First-principles data

Hf3Zr3CoAlIn in P-6 by rSCAN (remark: doubtful: it includes the strain energy of another functional's geometry) -> mixing enthalpy with respect to P-62m Hf3Zr3CoIn2 and P-62m Hf3Zr3CoAl2 -0.775 meV per atom